{"compound": "CdHgMg2Te4", "space_group": "No. 82", "method": "r2SCAN", "calculated minimum direct band gap [eV]": 1.591}
{"compound": "Sr2PtO4", "space_group": "Cmmm", "method": "r2SCAN", "calculated minimum direct band gap [eV]": 1.362}
{"compound": "Cs2La2OSe3", "space_group": "P3m1", "method": "B3LYP", "calculated minimum direct band gap [eV]": 3.337}
{"compound": "K2Zn2STeSe", "space_group": "Cm", "method": "PBEsol0", "calculated minimum direct band gap [eV]": 3.235}
{"compound": "SnZn2SeS2", "space_group": "C2/m", "method": "r2SCAN-L", "calculated minimum direct band gap [eV]": 0.363}
{"compound": "C5RuSe5", "space_group": "No. 15", "method": "M08-SO", "calculated minimum direct band gap [eV]": 4.087}
{"compound": "CdMgPb2Se6Sn2", "space_group": "No. 5", "system": "ε_biax = -1% in the (010) plane", "method": "HSE06", "calculated minimum direct band gap [eV]": 0.780, "total energy per atom referenced to zero strain [meV per atom]": 1.755, "mean in-plane stress (negative in compression) [GPa]": -1.029}
{"compound": "RuO4", "space_group": "C2/c", "system": "-1% biaxial strain in the (001) plane", "method": "GW (G0W0 from r2SCAN)", "calculated minimum direct band gap [eV]": 4.882}